## YZrFe6B4 [Pmmm]
r2SCAN meta-GGA results
4d-projected local density of states at the Fermi level per eV per yttrium atom: 0.18
4d-projected local density of states at the Fermi level per eV per zirconium atom: 0.34
3d-projected local density of states at the Fermi level per eV per iron atom: 0.75
2p-projected local density of states at the Fermi level per eV per boron atom: 0.12

## Na3NpV2Se6 [C2/m]
r2SCAN meta-GGA results
6d-projected local density of states at the Fermi level per eV per neptunium atom: 0.085
5f-projected local density of states at the Fermi level per eV per neptunium atom: 0.62
3d-projected local density of states at the Fermi level per eV per vanadium atom: 3.22
4p-projected local density of states at the Fermi level per eV per selenium atom: 0.12

## Ti4RhIr [P4/mmm]
r2SCAN meta-GGA results
3d-projected local density of states at the Fermi level per eV per titanium atom: 0.39
4d-projected local density of states at the Fermi level per eV per rhodium atom: 0.15
5d-projected local density of states at the Fermi level per eV per iridium atom: 0.11

## InTi4Se8 [R-3m]
r²SCAN+rVV10 results
5s-projected local density of states at the Fermi level per eV per indium atom: 0.072
5p-projected local density of states at the Fermi level per eV per indium atom: 0.034
3d-projected local density of states at the Fermi level per eV per titanium atom: 0.97
4p-projected local density of states at the Fermi level per eV per selenium atom: 0.075

## Hf2ZrNiIr2Al3 [Amm2]
r2SCAN meta-GGA results
5d-projected local density of states at the Fermi level per eV per hafnium atom: 0.43
4d-projected local density of states at the Fermi level per eV per zirconium atom: 0.50
3d-projected local density of states at the Fermi level per eV per nickel atom: 0.30
5d-projected local density of states at the Fermi level per eV per iridium atom: 0.40
3p-projected local density of states at the Fermi level per eV per aluminum atom: 0.30

## PtCu2Au6 [C2/m]
r2SCAN meta-GGA results
5d-projected local density of states at the Fermi level per eV per platinum atom: 0.43
3d-projected local density of states at the Fermi level per eV per copper atom: 0.11
5d-projected local density of states at the Fermi level per eV per gold atom: 0.098

## Sr3BiO6 [R-3]
r2SCAN meta-GGA results
4d-projected local density of states at the Fermi level per eV per strontium atom: 0.059
6s-projected local density of states at the Fermi level per eV per bismuth atom: 0.001
6p-projected local density of states at the Fermi level per eV per bismuth atom: 0.005
2p-projected local density of states at the Fermi level per eV per oxygen atom: 0.99

## HfTa5Mo6 [Immm]
r2SCAN meta-GGA results
5d-projected local density of states at the Fermi level per eV per hafnium atom: 0.75
5d-projected local density of states at the Fermi level per eV per tantalum atom: 0.46
4d-projected local density of states at the Fermi level per eV per molybdenum atom: 0.92